Th4TiGe4MoN14 [P-4] by r2SCAN with the gap of HSE06, with independent particles → imaginary refractive index k of the film at 532 nm 0.00, 532 nm refractive index (RI) of the film 2.68
orthorhombic polonium dioxide [Pbca, #61] by r2SCAN with the gap of HSE06, with independent particles → imaginary refractive index k of the film at 532 nm 0.00, 532 nm refractive index (RI) of the film 2.55
monoclinic ordered Hf0.5Ti0.5Nb2O4N2 [Pc, #7] by r2SCAN with the gap of HSE06, with independent particles → imaginary refractive index k of the film at 532 nm 0.00, 532 nm refractive index (RI) of the film 2.89
Pb4HfTi3O12 [I4mm] by r2SCAN with the gap of HSE06, with independent particles → imaginary refractive index k of the film at 532 nm 0.00, 532 nm refractive index (RI) of the film 2.40
orthorhombic Tl2Ta3NbO11 [C2221, #20] by r2SCAN with the gap of HSE06, with independent particles → imaginary refractive index k of the film at 532 nm 0.00, 532 nm refractive index (RI) of the film 2.71